With rev-vdW-DF2, we obtain for the band of the O-H stretch of weakly hydrogen-bonded OH bonded to Hf and Si (one mode per cell) at the reacting site after the step Hf-O-H* + AlMe3 → Hf-O-AlMe2* + CH4 (earlier: HfCl4 binds at O-H and loses Cl as HCl, then H2O replaces the grafted group's Cl with OH, releasing HCl (three times)) on α-cristobalite SiO2(101) slab bearing 4.9 single silanols (≡Si-OH) per square nanometer of surface (simulation cell of 1.6 nm²) (remark: such values missed their lab check in r2SCAN+rVV10; the product may have lower forms) a harmonic vibrational frequency of 3520 cm⁻¹.

Calculations on a surface Hf atom (bonded to 5 O and N, and to P of the adsorbate; 1.3 Å below the adsorbate-free surface's top heavy atom) beside intact adsorbed PH3 on aminated m-HfO2(001) with 3.8 bridging NH2/nm² and 3.8 bridging OH/nm² (adsorbate coverage of 0.95 per nm²) with PBEsol ΔSCF on r2SCAN+rVV10 geometries (remark: its lab check passed, but had no case like this; the surface is metastable, as it has a lower form; less sure for a transition metal in a compound) yield a ΔBE(Hf 4f7/2) vs. the substrate peak of -0.21 eV.